monoclinic ZrO2 (P21/c), interstitial C, net spin 1 μB at charge +3 and 0 μB at charge +2, in a metastable form at charge +3 / HISS (remark: one charge is never the lowest (negative U); such values missed their lab check) / E_em^vert (e⁻ capture, initial q = +3): 2.90 eV
monoclinic As2Se3 (P21/c), Bi on Se's site, on the 4e site with 2 As neighbours at a mean 2.45 Å / HSE06 / shortest Bi–Se bond length, q = +3: 2.79 Å / bismuth displacement from the lattice site in the +3 charge state: 1.04 Å / shortest Bi–As bond length, q = +1: 2.82 Å / bismuth displacement from the lattice site in the +1 charge state: 0.69 Å / shortest Bi–As bond length, q = 0: 2.76 Å / bismuth displacement from the lattice site in the 0 charge state: 0.41 Å
nucleophilic cleavage by F⁻ of the Si–N bond in the SiF3-NHSiH3 cluster model of Si3N4 in aqueous media, 4 extra explicit H2O, [etchant] = 1 M, associative pathway / ωB97M-V/C-PCM//B3LYP-D4 (remark: this method missed its lab check) / complexation free energy at 25 °C (reactant complex minus separated reactants): 21.3 kJ/mol / relative Gibbs energy of TS1 (Si-F formation, 25 °C, separated reactants taken as zero): 26.3 kJ/mol / ΔG(INT1, adduct) at 25 °C relative to separated reactants: -37.8 kJ/mol / Gibbs energy at 25 °C of the second transition state, where the silicon–oxygen bond forms, referenced to infinitely separated reactants: -7.7 kJ/mol / ΔG(separated reactants → adduct Int2) at 25 °C: -11.1 kJ/mol / ΔG‡ of TS3 (step with 2 H transfers) with respect to the separated reactants at 25 °C: 3.2 kJ/mol
4H-SiC (No. 186), complex of vanadium on the Si site and Cl on the C site, 4H polytype, charge +3, spin 1/2, on the quasi-cubic site of C and the quasi-cubic site of Si, about Cs symmetry, nucleus: Cl with 3 Si at 2.30 to 2.31 Å and 1 V at 2.47 Å, part of the defect, 2.47 Å from the atom with the most spin / HSE06 / ³⁵Cl NQCC: 2.98 MHz / asymmetry parameter η: 0.38 / N↑ − N↓ in the atom's Voronoi cell: 0.004 electrons / s-orbital spin population in the atom's PAW sphere: -0.001 electrons / p-projected spin magnetization within the atom's PAW sphere: -0.004 electrons / integrated d spin density inside the atomic PAW sphere: 0.002 electrons
gas-phase ligand exchange VOCl3 + Al(N(CH3)2)3 → VO(N(CH3)2)Cl2 + Al(N(CH3)2)2Cl / ωB97M-V on a saddle from the learned potential OrbMol-v2 (remark: not checked against measurements; DFT didn't confirm this saddle) / TS electronic energy relative to the isolated reactants (singlet surface, step 2 of 2): -123.8 kJ/mol
alpha-quartz SiO2, complex of Zr on the Si site and P on the Si site, charge 0, spin 1/2, about C1 symmetry, nucleus: O with 1 Si at 1.63 Å, 1 P at 1.73 Å and 1 Zr at 2.76 Å, 1.73 Å from the atom with the most spin / HSE06 (remark: this charge is never the stable one) / smallest-magnitude principal value of the ¹⁷O hyperfine tensor: -123 MHz / ¹⁷O A-tensor eigenvalue of intermediate magnitude: -124 MHz / ¹⁷O A-tensor eigenvalue of largest magnitude: -207 MHz / core-polarization contribution to the ¹⁷O isotropic hyperfine coupling constant: 20.6 MHz
surface reaction SiH2Cl2* → SiH2Cl* + Cl* over PtSi(011), Si-terminated, axes b < a < c, with a preadsorbed Si density of 15.8 per nm², surface cell area 1.58 nm² / rev-vdW-DF2 (remark: this method missed its lab check on clean surfaces' barriers; the surface itself rearranges; the layer rearranges into a lower form than its reference; the search may have missed a lower arrangement of the layer) / reverse E_a relative to isolated adsorbed products: 1.78 eV
aqueous-phase Si–N bond cleavage of Si(OSiH3)2(NH2)–NHSiH3 (silicon oxynitride cluster) by HF alongside H3PO4, associative mechanism, 3 additional explicit waters, preformed etchant complex at 1 mol/L / PBE0-D3(BJ)/SMD//B3LYP-D4 (remark: this method missed its lab check) / ΔG of the seventh saddle point relative to separated reactants, breaking of the Si-N bond, 25 °C: -14.1 kJ/mol / relative Gibbs energy of the post-reaction complex (25 °C, separated reactants as zero): -74.0 kJ/mol
V_Ge near the fully strained Si0.5Ge0.5/Si(001) heterointerface, d = 2.1 Å from interface 1 into Si0.5Ge0.5, NN: 4 Si / r2SCAN (remark: one site in one model; a nearby site is lower; a lower state of another sort isn't counted; not converged with the cell's size; the same calculation in HSE06 missed its lab check) / defect effective U parameter centered on charge state -1: -0.01 eV
Nb (No. 229), interstitial-interstitial H–O complex, separated by 3.41 Å, 1 host atom adjacent to both, 4 Nb around H, 6 Nb around O, 108-site supercell / r2SCAN / V_rel(pair) − ΣV_rel(isolated defects): -0.2 Å3 / largest shift in position of any host atom: 0.41 Å / Bader charge on H: -0.67 e / minimum H-Nb distance: 1.91 Å / Bader charge on O: -1.38 e / minimum O-Nb distance: 2.05 Å
a Ge dangling bond (backed by two Si and one Ge) near the interface of SiO2 on relaxed Si0.25Ge0.75(001), 1.4 Å into the Si0.25Ge0.75 from interface 1, total charge 0, reaction: Ge• + NH3 → Ge-NH2 + H / RPBE (remark: one path at one site in one model; the released atom ends up bonded, not free; an end point may not be fully relaxed; the path dips below its start; not checked against measurements) / E_IS − E(DB⁰) − E(NH3, gas): 0.88 eV
β-Mo2N, clean (001) surface, ordered monolayer of the carboxylic acid C19H38O2 (R-COOH → RCOO* + ½ H2, R = octadecyl), coverage 3.69 molecules nm⁻², 2 per surface cell / rev-vdW-DF2 (remark: this kind of calculation missed its lab check; r2SCAN+rVV10's magnetism here may be an artefact) / monolayer thickness (top atom of the uncoated surface to top atom of the molecules, excluding H): 18.0 Å
β-Ga2O3, Pb on the Ga site, at the Ga site with 6 O neighbors (average distance 2.00 Å), spin moment 1 μB in the 0 charge state and 0 μB in the -1 charge state / HSE06 (remark: one charge is never the lowest (negative U); the host also self-traps holes; such energies were too low in their lab check) / E_em for hole capture at q = -1 (vertical, if radiative): 2.26 eV
clean platinum (111) surface, reaction SiH2Cl2 → SiH2Cl* + Cl* (dissociative adsorption), 1.07 nm² surface cell / RPBE//r2SCAN+rVV10 (remark: not checked against measurements; its electronic state is in doubt) / reaction energy from separated reactants to product: 0.18 eV
Br-Si(100)(2×1) with one Si-Br bond on each dimer atom, recoil ejection of Si from the surface, one trajectory following a 17.93 eV push of Si directly away from the surface along its normal, 4 Si-Si bonds holding it, 3.31 Å beneath the uppermost atom, 1.18 nm² cell at 0 K / r2SCAN molecular dynamics / surface-normal KE of Si (t = 116.45 fs): 1.69 eV
polar orthorhombic (Pca21) HfO2 with Sr on 6.25% of the cation sites and compensating vacancies on 3.12% of the O sites, clamped to the polar phase's (111) plane at -2% biaxial strain, in its own lowest orientation, one quasi-random Hf30Sr2O62 cell / r2SCAN (remark: not checked against measurements) / total energy relative to the ferroelectric orthorhombic (Pca2_1) film: 0.0 meV per formula unit